Simulation summary

When cerium on the aluminum site in ordered Ga0.25Al0.75P (P-43m, #215) (an ordered alloy) is calculated with r2SCAN, the Bader charge of the Ce atom (defect charge +1) is 1.72 e and the Bader charge of the Ce atom (defect charge 0) is 1.66 e.